TeBrO3F5 (P21/c, monoclinic) was studied in r2SCAN+rVV10, where its volume equals 14 Å³/atom.
Sr2CuAu3Ga4 (P-4m2) was studied in r²SCAN, where its volume equals 21 Å³/atom.
La2Ni3As (Fmmm, orthorhombic) was studied in r²SCAN, where its volume equals 20 Å³/atom.
Within r2SCAN+U+rVV10, K2TlCrBr6 (P21/c, monoclinic) is found to have a volume of 32 Å³/atom.